First-principles data

TlGa2P3 (No. 119) by DFT (LDA) → enthalpy of formation -0.2 eV/atom
Lu3ZrS4 (Pm-3m) by SevenNet-0 (machine-learned potential) (remark: without LO-TO splitting) → highest-frequency Γ mode without LO–TO splitting 282 cm-1
ZrSnS2Se2 (No. 156), +2% uniaxial strain parallel to [1-100] by GW (G0W0@PBE) → theoretical band gap 1.1 eV
GaAlP2 (No. 156), +1% uniaxial strain parallel to [0001] by DFT-PBE → CBM effective mass 0.30 m_e
SrCa2F6 (No. 139) by DFT-PBEsol → CBM effective mass 0.55 m_e
SnGeHf2O6, free-standing 2D crystal, under an in-plane biaxial strain of +1.5% by DFT-r2SCAN (remark: doubtful: two programs disagree under PBEsol) → energy difference ΔE with respect to the unstrained lattice 4.900 meV/atom
Li6CSe (No. 187) by AM05 → V/N 13 Å³/atom
GeSi5N8 (Pm), +1.5% biaxial strain in the (001) plane by GFN1-xTB (tight binding) → hole effective mass (harmonic mean over directions) 1.834 m_e, energy difference ΔE with respect to the unstrained lattice 5.123 meV/atom, mean biaxial stress (tension positive) 4.667 GPa